crystal, system, theory, greatest force pulling the Cu back [eV/Å], rise of the Cu at the greatest force [Å], angle of its flight from the normal (as the Cu comes clear) [degrees], kinetic energy of its lateral motion (as the Cu comes clear) [eV], kinetic energy of the slab (as the Cu comes clear) [eV], largest displacement in the slab (as the Cu comes clear) [Å]
bare Cu(110) slab, "recoil ejection of Cu from the surface, kick along the outward normal to the Cu atom, which has 11 Cu-Cu bonds to the surface and lies 1.14 Å below the highest atom, 0.72 nm² cell at 0 K, one trajectory after a recoil of 5.978 eV", r2SCAN molecular dynamics, 1.75, 2.91, 1, 0.00, 0.42, 0.22